Simulation summary

DFT (PBEsol) gives monoclinic Nb2AlZrC3 in Cm a formation energy from the elements of -0.38 eV atom⁻¹.
DFT (PBEsol) predicts that the point defect Hf_La in orthorhombic ordered LaZn2Ga0.5Al1.5 in C222 (1-in-6 replacement) has an electronic density of states near the Fermi level (within about 0.4 eV) of 0.289 states/eV per atom.
r2SCAN meta-GGA gives rhombohedral Y2NO (10-10) in R-3m (film 9.8 angstroms in thickness) a work function of 3.37 eV.
r2SCAN meta-GGA gives Pb substituting for Sc in CrB-type ScSi in Cmcm (1 in 14) a substitutional energy of 3.67 eV.
r2SCAN meta-GGA gives tetragonal GaTa4B in P4/mcc an electronic density of states near the Fermi level (within about 0.4 eV) of 0.452 states/eV per atom.
r2SCAN+D3(BJ) gives monoclinic Pt4VS3Se7 in Cm a cell parameter a of 21.73 Å, a lattice parameter b of 3.639 Å, a cell length c of 8.176 Å, a crystallographic density Dx of 8.174 g/cm³, a mean nearest-neighbour distance of 2.454 Å and a conventional unit cell angle β of 111.5 °.
r2SCAN+D3(BJ) gives Cl substituting for S (site 2 of 2) in Hf3TiS4Se4 in P-3m1 (1 in 12) a substitutional energy of 0.02 eV.
r2SCAN meta-GGA gives orthorhombic HgCd2Te3 in Imm2 a cell volume per atom of 35.3 Å3/atom.